- TiVGe2Si2 (C2): rSCAN (remark: doubtful: it includes the strain energy of another functional's geometry) E<sub>f</sub> -0.3 eV/atom
- alpha-TiPt: PBE E<sub>f</sub> -0.9 eV/atom
- ordered Sn<sub>0.625</sub>Ge<sub>0.375</sub> (Cm, monoclinic), ordering with Cm symmetry, 62% of pairs unlike: PBEsol E<sub>f</sub> 0.1 eV/atom
- MoReS<sub>2</sub>Se<sub>2</sub> (P3m1, trigonal): vdW-DF-C09 (remark: doubtful: it includes the strain energy of another functional's geometry) E<sub>f</sub> -0.6 eV/atom
- LuTaN<sub>2</sub>F<sub>2</sub> (P-4m2, tetragonal): PBE E<sub>f</sub> -2.2 eV/atom
- ScNbCS (R3m, rhombohedral): PBEsol E<sub>f</sub> -1.1 eV/atom
- In<sub>3</sub>Al<sub>3</sub>N<sub>2</sub>Sb<sub>4</sub> (P3m1, trigonal): r2SCAN E<sub>f</sub> -0.1 eV/atom
- Sn2PtS6 (P-3m1): LDA (remark: doubtful: it includes the strain energy of another functional's geometry) E<sub>f</sub> -0.5 eV/atom
- ZrTi<sub>2</sub>SnO<sub>8</sub> (Imm2, orthorhombic): MS2 (remark: doubtful: it includes the strain energy of another functional's geometry) E<sub>f</sub> -2.9 eV/atom
- ordered Zr<sub>0.75</sub>Ti<sub>0.25</sub>N (Pm-3m, cubic): SevenNet-0 (machine-learned potential) E<sub>f</sub> -1.7 eV/atom
- RbLaMn<sub>4</sub>As<sub>4</sub> (C2/m, monoclinic): PBE E<sub>f</sub> -0.5 eV/atom
- RuNiSi<sub>4</sub> (R-3m, rhombohedral): r2SCAN (remark: doubtful: it includes the strain energy of another functional's geometry) E<sub>f</sub> -0.3 eV/atom
- ordered Mg<sub>0.5</sub>Zn<sub>0.5</sub>Te (P3m1, trigonal): PBE E<sub>f</sub> -0.7 eV/atom
- titanium monoarsenide (P6<sub>3</sub>/mmc, hexagonal): r2SCAN (remark: doubtful: it includes the strain energy of another functional's geometry) E<sub>f</sub> -1.0 eV/atom
- LiAg<sub>2</sub>Ga (Fm-3m, cubic): PET-MAD-S 1.6 (machine-learned potential) E<sub>f</sub> -0.2 eV/atom
- EuGe2-type calcium disilicide: vdW-DF E<sub>f</sub> -0.4 eV/atom [expt.: CaSi2 (C12, R-3m): formation enthalpy = -151 kJ/mol, or -0.522 eV/atom (298 K)]
- TaNbRu<sub>5</sub>Pt (Pmm2, orthorhombic): PBE E<sub>f</sub> -0.3 eV/atom
- Nb<sub>2</sub>MoVO<sub>8</sub> (Pm, monoclinic): revTPSS (remark: doubtful: it includes the strain energy of another functional's geometry) E<sub>f</sub> -2.2 eV/atom
- HfSi<sub>2</sub>CGe<sub>2</sub> (P3m1, trigonal): PBE E<sub>f</sub> 0.2 eV/atom
- Li<sub>3</sub>Co<sub>3</sub>OF<sub>7</sub> (Cm, monoclinic): PBE+U E<sub>f</sub> -2.5 eV/atom
- Pb2ZrTiO6 (R3m): MACE-MPA-0+D3(BJ) (machine-learned potential) E<sub>f</sub> -2.6 eV/atom
- ThIrIn (P-62m): r2SCAN E<sub>f</sub> -0.9 eV/atom
- InGaO3 (Pnma): PBEsol E<sub>f</sub> -1.7 eV/atom
- molybdic anhydride (Pm-3m, cubic): PBE (remark: doubtful) E<sub>f</sub> -1.8 eV/atom [expt.: MoO3 (Pnma): formation enthalpy = -746.1 kJ/mol (298 K)]